Calculated properties

SCAN run on Al5PSb4 in No. 82, at a pressure of 1.5 GPa finished: volume = 26.7 Å³ per atom